{"compound": "FePt6Ni5", "space_group": "Cmmm, #65", "method": "DFT-PBEsol", "DOS within ~0.4 eV of E_F [states/eV per atom]": 1.274, "spin polarization near the Fermi level [%]": -28.17, "highest spin moment of any atom [μB]": 3.054}
{"compound": "V8Zn", "space_group": "I4/mmm, #139", "system": "Cr incorporated on the vanadium sublattice (next to 12 V and 2 Zn), site fraction 1/24", "method": "hybrid DFT (HSE06)", "remark": "doubtful: the cells may differ in a second way, such as a distortion that only some of them made, so their differences needn't come from the stated change", "DOS within ~0.4 eV of E_F [states/eV per atom]": 0.769}
{"compound": "BaSr2Zn", "space_group": "C2/m, #12", "system": "neutral O interstitial, 32-atom supercell", "method": "DFT (r2SCAN)", "DOS within ~0.4 eV of E_F [states/eV per atom]": 0.904}
{"compound": "ZrPdSn", "space_group": "P63/mmc, #194", "system": "neutral Sn vacancy, 36-atom supercell", "method": "DFT (r2SCAN)", "DOS within ~0.4 eV of E_F [states/eV per atom]": 0.488}
{"compound": "Ti8Co2PdSb4", "space_group": "C2, #5", "system": "Hf incorporated on the Ti sublattice, site fraction 1/16", "method": "DFT-PBEsol", "DOS within ~0.4 eV of E_F [states/eV per atom]": 0.934}
{"compound": "YGe", "space_group": "C2/c", "system": "neutral Ge-on-Y antisite, 32-atom cell", "method": "DFT-PBEsol", "DOS within ~0.4 eV of E_F [states/eV per atom]": 0.577}
{"compound": "1T-TaS2", "space_group": "P-3m1, #164", "method": "r²SCAN+D3(BJ)-ATM", "DOS within ~0.4 eV of E_F [states/eV per atom]": 0.461}
{"compound": "Nb4VC2N3", "space_group": "Amm2, #38", "system": "neutral Nb vacancy (site 2 of 4), 50-atom supercell", "method": "r²SCAN+SOC", "DOS within ~0.4 eV of E_F [states/eV per atom]": 0.500}
{"compound": "Zr5Pb3Sn", "space_group": "P63/mcm, #193", "system": "In incorporated on the Sn sublattice, site fraction 1/4", "method": "DFT-PBEsol", "DOS within ~0.4 eV of E_F [states/eV per atom]": 0.625}
{"compound": "Y2Pt4Ge3Si", "space_group": "P-4m2, #115", "method": "r²SCAN+D3(BJ)-ATM", "DOS within ~0.4 eV of E_F [states/eV per atom]": 0.443}
{"compound": "La4Pt3Ag", "space_group": "Pmm2, #25", "system": "Pb incorporated on the Ag sublattice, site fraction 1/4", "method": "HSE03", "DOS within ~0.4 eV of E_F [states/eV per atom]": 0.664}
{"compound": "Ru4SeCl9Br2", "space_group": "Pmm2, #25", "system": "dopants on mutually distant sites", "method": "rVV10", "DOS within ~0.4 eV of E_F [states/eV per atom]": 0.701, "defect–defect interaction energy (negative if attractive) [eV]": 0.073}